Calculated properties

α-cristobalite SiO2(101) with 4.9 OCH3 per nm², surface C atom (bonded to 3 H, and to Cl of the adsorbate; 0.4 Å above the adsorbate-free surface's top heavy atom) beside reacted BCl3 (split into BCl2 (on O) and CH3Cl (with CH3 from the slab, with no bond to the surface)), coverage 0.61 per nm² | r2SCAN+rVV10 (remark: other products may be lower) | C–H bond length: 1.09 angstrom | C–Cl bond length to the adsorbate: 1.79 angstrom
the reaction Cu(P(CH3)3)(acac)(g) + 3 Al(CH3)3(g) → CuAl2(s) + Al(acac)(CH3)2(g) + P(CH3)3(g) + 7 CH3(g), acac: acetylacetonate | ωB97M-V with measured sublimation enthalpies and rev-vdW-DF2's formation energy of the solid (remark: this method missed its lab check) | ΔH_rxn(298 K): 9.48 eV
bare Cu(111) slab, Cl atom (in Cl4W; bonded to W, and to Cu of the surface; one of 3 alike) of the adsorbed product of the step WCl5 → WCl4* + Cl*, adsorbed at an areal density of 1.14/nm² | r2SCAN ΔSCF on r2SCAN+rVV10 geometries (remark: not checked against measurements; may be in another magnetic state; the product may have lower forms) | Cl 2p3/2 BE shift (after adding the work function of the surface without adsorbates, reference: Cl attached to H in HCl vapor): -4.44 eV | Cl 2p3/2 BE shift, initial-state part (adsorbate-free surface WF added, reference: Cl bonded to H in gas-phase HCl): 0.42 eV | electronic relaxation part of the work-function-corrected chlorine 2p3/2 XPS shift vs. Cl attached to H in HCl vapour (Φ of the adsorbate-free surface added): -4.86 eV
reaction Ir(C2H4)2(acac)* → Ir(C2H4)2* + acac* on Ir(211) precovered with 4.4 Al per nm², 1.82 nm² cell, acac: acetylacetonate | r2SCAN+rVV10//rev-vdW-DF2 (remark: the same calculation in rev-vdW-DF2 missed its lab check on clean surfaces' barriers; an adsorbed state may be short-lived; the barrier may be far too high, as the path may not begin at the reactant's lowest pose; no saddle was found on the path) | top of the proposed energy profile, referenced to the adsorbed reactant: 0.57 eV
single P atom interacting with a perfect free-standing monolayer of 1H-MoS2 | r2SCAN+rVV10 (remark: r2SCAN+rVV10 missed the one such barrier measured; the atom probably desorbs more easily than it passes) | Ea for sheet penetration from the landing site: 3.15 eV
amorphous Ga-Zn oxide (Ga:Zn = 2:1), Ga atom (bonded to 4 O at 1.84 to 1.86 Å) (the lower in coupling of 2 such), defect-free, quenched sample 3 | HSE06 on r2SCAN geometries (remark: such values missed their lab check; a learned potential made the glass) | ⁷¹Ga quadrupolar coupling constant C_Q: 5.6 MHz
amorphous InGaZnO_x (In/Ga/Zn molar ratio 5/1/3), O atom (bonded to 3 In and 1 Zn; 1.86 Å from the defect) at an O vacancy (charge +2; the missing O was bonded to 2 In and 2 Zn; nearest metals In at 2.1 Å, Zn at 2.4 Å, In at 2.6 Å, Zn at 2.8 Å and Zn at 2.8 Å) | r2SCAN meta-GGA (remark: not checked against measurements; a learned potential made the glass; includes a lasting rearrangement of the glass; without the cell's charged background, about 0.2 eV higher per unit of positive charge; with the core hole its sign may differ) | ΔEB(O 1s, initial state) with respect to the pristine-film O average: 0.18 eV | initial-state O 1s core-level binding energy shift relative to the same atom in the defect-free structure: 0.29 eV
Si(111) surface terminated by one H per top-layer Si, after replacement of 7.8 per nm² of the H by F, one impact of a neutral 50 eV Ar atom, incidence normal to the surface, impact site 0.1 Å from the uppermost Si atom, passing 0.10 Å from F sitting 1.6 Å above the top and 0.10 Å from Si sitting at the top, target at 0 K, depths relative to the host's topmost atom, positive down | r2SCAN molecular dynamics (remark: one trajectory, not a mean) | kinetic energy of the substrate at t = 0.8 fs: 0.00 eV | kinetic energy of the substrate at t = 5 fs: 0.00 eV | kinetic energy of the substrate at t = 9.2 fs: 0.04 eV | kinetic energy of the substrate at t = 13.5 fs: 1.90 eV | kinetic energy of the substrate at t = 17.2 fs: 10.77 eV | kinetic energy of the substrate at t = 20.7 fs: 20.24 eV